First-principles data

| Formula | Symmetry | System | Functional | Remark | Result |
|---|---|---|---|---|---|
| orthorhombic BaVO2S | Pmm2, orthorhombic | [010] axis strained uniaxially by +1.5% | PBE | - | magnetic moment 0.2 μB per atom |
| trigonal GaAl5N6 | P3m1, trigonal | - | HSE06@PBE | - | theoretical smallest direct gap 4.586 eV |
| HfTi3O8 | R-3m | - | MACE-MPA-0 (machine-learned potential) | - | volume 10 Å³ per atom |
| rhombohedral Cs2BiPb3 | R-3m, rhombohedral | - | r2SCAN | doubtful | density of states within about 0.2 eV of the Fermi level 0.524 states/eV per atom |